First-principles data

[PET-OMat-S (machine-learned potential)] CoPtAl₂ (space group P4/mmm, no. 123): ΔHf = -0.8 eV/atom